DFT results

Formula & Space group & Case & Functional & Result \\
\hline
BeSrGe & P6$_3$/mmc & - & DFT (r2SCAN) & volume 22.0 Å3/atom \\
Au$_3$V$_8$Li$_2$H$_7$ & I-4m2 & - & DFT (r2SCAN) & highest magnetic moment on any atom 1.45 μB; saturation magnetization 0.00 T; absolute spin polarisation at the Fermi level 0.0 % \\
α-quartz SiO$_2$ & P3$_2$21 & element: Si, hole: whole & DFT (r2SCAN) & E(first peak) − E(first inflection) 0.5 eV \\
AgCuCs$_4$P$_2$ & C2/m & - & DFT (r2SCAN) & volume 34.1 Å3/atom \\
distorted-rutile NbO$_2$ & I4$_1$/a & - & DFT (r2SCAN) & calculated minimum direct energy gap 0.80 eV \\
InPdLa & P-62m & - & DFT (r2SCAN) & calculated band-gap energy 0.00 eV \\
BaS$_3$ & P-42$_1$m & - & G0W0@r2SCAN (with r2SCAN's spin-orbit coupling added) & calculated G0W0+SOC direct–fundamental gap difference 0.00 eV \\
NbYP & Pnma & - & DFT (r2SCAN) & crystallographic density D$_x$ 6.14 g/cm³; energy above the lowest-energy combination of other phases 137 meV atom⁻¹; cohesive energy (E$_{coh}$) 5.76 eV/atom; total DOS at the Fermi energy 0.45 per eV per atom \\